Calculated properties

We ran r2SCAN on Sc2FeGa8 (space group P4/mmm) and found that its resistivity–mean free path product along the worst axis is 21.8 ×10⁻¹⁶ Ω m².
When MgPt6Al5 (space group C2/m, no. 12) is calculated with r2SCAN, the average Bader charge of Mg is 1.64 e, the average Bader charge of Pt is -2.03 e and the average Bader charge of Al is 2.11 e.
We ran r2SCAN on FeCo4 (space group I4/mmm, no. 139) and found that its Fe local moment is 3.01 μB.
When Sr3In4Pb (space group Cmcm, no. 63) is calculated with r2SCAN (remark: metallic, and in good metals electrons carry most of the heat), the electronic thermal conductivity κ_e at 300 K estimated using the Wiedemann-Franz law is 9.8 W/m·K, the Pugh's ductility index (B/G) is 1.49, the longitudinal wave velocity is 3.37 km/s, the shear sound velocity is 2.01 km/s, the Debye velocity is 2.22 km/s, the Θ_D is 209 K and the κ_ph,min is 0.41 W/m·K.